Computed values

With r2SCAN, we obtain for rhombohedral LiReO3 (space group R3c) an occupied O p-band center of -5.33 eV.

Calculations on Al3Nb6O11 (space group P-3m1) with r2SCAN yield an occupied O p-band center of -7.39 eV.

With r2SCAN, we obtain for Ba2RhO4 (space group I4/mmm) an occupied O p-band center of -2.86 eV.

Calculations on monoclinic AlRe2O6 (space group P2_1/c) with r2SCAN yield an occupied O p-band center of -5.85 eV.

Calculations on ReO2 (space group P21/c) with r2SCAN yield an occupied O p-band center of -6.24 eV.

With r2SCAN, we obtain for Sr2RhO4 (space group Cmce) an occupied O p-band center of -3.01 eV.

With r2SCAN, we obtain for trigonal Nb7Si2O11 (space group P-3m1) an occupied O p-band center of -7.36 eV.